Simulation summary

TASK gives Ca<sub>2</sub>H<sub>3</sub>Br (P-3m1) (uniaxially strained by +1.6% along [0001], zero transverse strain) a calculated band gap of 3.10 eV.
HSE06 gives HfZrTa4Mo2C6 (Pm) a V/N of 12.3 Å3/atom.
PBEsol gives PdSn<sub>3</sub> (Pmmn) (-0.5% biaxial strain parallel to (001)) (remark: doubtful: the k-mesh, or the interpolation on it, may be too coarse) a density of states N(E) averaged over approximately E<sub>F</sub> ± 0.2 eV of 0.464 states/eV per atom.
PET-OMat-S (machine-learned potential) predicts that MgCd<sub>6</sub>S<sub>7</sub> (R3m) (+0.75% biaxial strain parallel to (0001)) has a V/N of 25.9 Å3/atom.
HSE06 gives AgZnGaS3 (Cm) (+1% biaxial strain in the (001) plane) (remark: doubtful) a m<sub>h</sub>* (harmonic average over directions) of 1.133 m0.
PBEsol predicts that Zr<sub>4</sub>NiGaN<sub>2</sub> (P-6m2) ((0001) biaxial strain, ε<sub>∥</sub> = +1.5%, ε<sub>⊥</sub> = 0) has a density of states N(E) averaged over approximately E<sub>F</sub> ± 0.2 eV of 0.704 states/eV per atom, a strain energy per atom of 7.752 meV/atom and an average in-plane stress (tensile positive) of 5.330 GPa.
r2SCAN gives NbCo<sub>4</sub>Pt (F-43m) (remark: doubtful) a bulk elastic modulus of 224 GPa.
SCAN+rVV10 gives ReB<sub>3</sub> (R-3m) a ΔH<sub>f</sub> of -0.05 eV/atom.
HSE06+D3 predicts that C<sub>5</sub>H<sub>8</sub>NO<sub>3</sub>PSe (P2<sub>1</sub>/c) has a ρ of 1.964 g/cm3, a ⟨d<sub>NN</sub>⟩ of 1.163 angstrom, a lattice parameter a of 8.024 angstrom, a b of 11.09 angstrom, a c of 9.150 angstrom and a conventional-cell β of 94.39 degrees.
vdW-DF-C09 predicts that AuCu<sub>4</sub> (I4/mmm) has a density of states N(E) averaged over approximately E<sub>F</sub> ± 0.2 eV of 0.279 states/eV per atom.
rVV10 predicts that La<sub>4</sub>PdCuZn<sub>2</sub> (P-6m2) has a density of states N(E) averaged over approximately E<sub>F</sub> ± 0.2 eV of 1.189 states/eV per atom, an arithmetic mean of the Voigt and Reuss shear moduli of 15.54 GPa, a VRH Young's modulus of 40.22 GPa, a C<sub>11</sub> of 73.08 GPa, a C<sub>12</sub> of 38.41 GPa and a C<sub>13</sub> of 19.77 GPa.
r2SCAN+rVV10 predicts that Mo<sub>3</sub>WSe<sub>12</sub> (Cm) has a V/N of 27.2 Å3/atom.